| Compound | Symmetry | System | Theory | DOS within ~0.4 eV of E_F [states/eV per atom] |
|---|---|---|---|---|
| Ti3PtSi4 | No. 6 | - | r2SCAN meta-GGA | 0.550 |
| SnGe | No. 69 | Zn replacing Ge (Zn_Ge), 4.17% Zn-doped, under +3% (001) epitaxial strain | DFT (PBE) | 0.503 |
| α-Zr | P63/mmc | - | DFT (PBEsol) | 1.097 |
| TiNbC2 | R-3m | P substituting for C, 1 in 14 | DFT (PBEsol) | 0.332 |